DFT results

Calculations on tetragonal Ba2Rh3InSn4 [P-4m2] with r2SCAN yield a dNN(Rh–Sn) of 2.68 Å, a dNN(In–Sn) of 2.85 Å and a dNN(Ba–Sn) of 3.54 Å.

With r2SCAN+U, we obtain for rhombohedral Cs2CeV3F12 [R-3m] a dNN(V–F) of 2.00 Å, a dNN(Ce–F) of 2.35 Å and a dNN(Cs–F) of 3.01 Å.

Calculations on rhombohedral ZnAl4 [R-3m] with r2SCAN yield a dNN(Zn–Al) of 2.76 Å and an Al–Al nearest-neighbor distance of 2.82 Å.

With r2SCAN, we obtain for RbBe2B2O4(BO3) [Pmn21] a dNN(B–O) of 1.32 Å, a dNN(Be–O) of 1.57 Å and a dNN(Rb–O) of 2.81 Å.

Calculations on YAgAu [I4mm] with r2SCAN yield a dNN(Y–Ag) of 2.96 Å and a dNN(Y–Au) of 3.01 Å.

Calculations on trigonal BaMgAu2Ga2 [P-3m1] with r2SCAN yield a dNN(Au–Ga) of 2.60 Å, a dNN(Mg–Au) of 2.92 Å and a dNN(Ba–Ga) of 3.56 Å.

With r2SCAN, we obtain for tetragonal Ca2Au3Zn4Ga [P-4m2] a dNN(Au–Zn) of 2.52 Å, a dNN(Zn–Ga) of 2.58 Å and a dNN(Ca–Zn) of 3.22 Å.

With r2SCAN+rVV10, we obtain for triclinic C18H14O2S2 [P-1] a dNN(C–H) of 1.08 Å, a dNN(C–O) of 1.23 Å, a C–C nearest-neighbor distance of 1.36 Å and a dNN(C–S) of 1.72 Å.

Calculations on triclinic C15H10ClFO [P-1] with r2SCAN+rVV10 yield a dNN(C–H) of 1.08 Å, a dNN(C–O) of 1.23 Å, a C–C nearest-neighbor distance of 1.35 Å, a dNN(C–F) of 1.35 Å and a dNN(C–Cl) of 1.73 Å.

With r2SCAN+rVV10, we obtain for monoclinic CePuBr6 [C2/m] a dNN(Pu–Br) of 2.87 Å and a dNN(Ce–Br) of 2.90 Å.

Calculations on C17H14BFN2O2 [P21] with r2SCAN+rVV10 yield a dNN(H–N) of 1.01 Å, a dNN(C–H) of 1.08 Å, a dNN(C–O) of 1.31 Å, a dNN(C–N) of 1.35 Å, a C–C nearest-neighbor distance of 1.39 Å and a dNN(B–F) of 1.41 Å.

Calculations on monoclinic BaBi2S4 [Cc] with r2SCAN+rVV10 yield a dNN(Bi–S) of 2.60 Å and a dNN(Ba–S) of 3.09 Å.